optB88-vdW//rev-vdW-DF2 run on surface reaction cyclo[C(CH2CH3)(SiCl)CHCHCHCH]* → cyclo[C(CH2CH3)(Si)CHCHCHCH]* + Cl* over the Si-terminated (111) plane of NiSi2 (remark: the same calculation in rev-vdW-DF2 missed its lab check) finished: activation energy from the adsorbed reactant = 0.93 eV
r2SCAN+rVV10//rev-vdW-DF2 run on the reaction Pt(MeCp)(CH3)2* → Pt(CH3)2* + (MeCp)* on Si-terminated PtSi(011) (axes b < a < c) (remark: the same calculation in rev-vdW-DF2 missed its lab check; the barrier may be far too high, as the path may not begin at the reactant's lowest pose) finished: activation energy from the adsorbed reactant = 0.67 eV
RPBE//rev-vdW-DF2 run on the reaction CH3NC(CH3)NC* → CH2NC(CH3)NC* + H* on Rh(111) finished: activation energy from the adsorbed reactant = 0.69 eV
r2SCAN+rVV10//rev-vdW-DF2 run on reaction Ru(EtCp)2* → Ru(cyclo[C(CHCH3)CHCHCHCH])(EtCp)* + H* on Al-terminated RuAl(100) (remark: the same calculation in rev-vdW-DF2 missed its lab check) finished: activation energy from the adsorbed reactant = 1.23 eV, transition-state energy referenced to the vapor-phase reactant = 0.44 eV
RPBE//rev-vdW-DF2 run on elementary step SiFN(CH3)2* + * → N(CH3)2* + SiF* on Si-terminated NbSi2(10-12) (remark: the barrier may be too low, as DFT didn't follow the whole path) finished: activation energy from the adsorbed reactant = 0.28 eV
RPBE//rev-vdW-DF2 run on formation of MoO2Cl2* and NH* from MoO2(NH)Cl2* on the Mo/N-terminated (001) facet of β-phase Mo2N finished: activation energy from the adsorbed reactant = 1.64 eV
rev-vdW-DF2 run on decomposition of adsorbed CH3C(C)CH to adsorbed CH3CCH and adsorbed atomic carbon on Al/Co-terminated CoAl(110) (remark: this method missed its lab check) finished: activation energy from the adsorbed reactant = 0.67 eV
r2SCAN+rVV10//rev-vdW-DF2 run on the reaction CH3O* → HCHO* + H* on Ru(0001) (remark: the same calculation in rev-vdW-DF2 missed its lab check) finished: activation energy from the adsorbed reactant = 0.71 eV
optB88-vdW//rev-vdW-DF2 run on elementary step CH3CH* → CH3C* + H* on the Si-terminated (011) surface of IrSi (axes b < a < c) (remark: the same calculation in rev-vdW-DF2 missed its lab check) finished: activation energy from the adsorbed reactant = 1.21 eV
RPBE//rev-vdW-DF2 run on Ti(NH)Br* → Ti(HBr)N* on N/Ti-terminated TiN(100) finished: activation energy from the adsorbed reactant = 2.85 eV
RPBE//rev-vdW-DF2 run on reaction Rh(Me-amd)(CO)* → Rh(CO)* + Me-amd* on Al/Rh-terminated RhAl(110), Me-amd: N,N'-dimethylacetamidinate finished: activation energy from the adsorbed reactant = 0.21 eV
RPBE//rev-vdW-DF2 run on dissociation of adsorbed CH3NH into adsorbed CH2NH and adsorbed H on the Ru/Si-terminated (110) surface of CsCl-type RuSi finished: activation energy from the adsorbed reactant = 1.14 eV